DFT results

Ni5DyP2 in No. 71 was studied in r²SCAN (remark: 4f moments left out; the magnetic order is undecided), where its magnetization M equals 0.10 μB per atom.

Zr$_2$Ru$_5$Si$_3$ in Cmc2$_1$ was studied in r²SCAN, where its formation energy from the elements equals -0.74 eV atom⁻¹.

Ca3AlAs3 in Pnma was studied in r²SCAN, where its formation energy from the elements equals -1.27 eV atom⁻¹.

Interstitial Li in Ca4Ta2O9 in P-3c1 was studied in r2SCAN, against HSE06's band edges, where its depth of the donor charge transition level from the CBM equals 1.06 eV, its acceptor ionization energy ΔE$_A$ from the valence band edge equals 5.20 eV and its ionisation energy of the defect's deepest level with respect to the closer band edge equals 1.06 eV.

CuCd$_2$GaTe$_4$ in I-4 was studied in r2SCAN+rVV10, where its mean atomic volume equals 30.5 Å3/atom.

Ba$_3$Si$_4$P$_6$ in P2$_1$/m was studied in HSE06, where its calculated band gap E$_g$ equals 1.08 eV.

Within r²SCAN, Zr$_2$SiAsSe$_2$ in P-4m2 is found to have a mean atomic volume of 20.7 Å3/atom.

Mg$_3$Ag$_7$In$_2$ in I4/mmm was studied in r²SCAN, where its incompressibility equals 82 GPa.